{"formula": "MnSe", "sg": "Cmc21", "xc": "GAM", "largest atomic spin magnetic moment [μB]": 4.415}
{"formula": "ZrRhNiCu", "sg": "Pmmm", "xc": "r2SCAN", "maximum first-shell bond length around rhodium [Å]": 2.787}
{"formula": "FeAu2Cu", "sg": "P4/mmm", "xc": "LDA", "magnetic moment per atom [μB/atom]": 0.73}
{"formula": "Cs2Na2Mg4SbAs3", "sg": "I4mm", "case": "-2.4% biaxial strain parallel to (001)", "xc": "PBEsol", "volume per atom [Å^3/atom]": 28.9}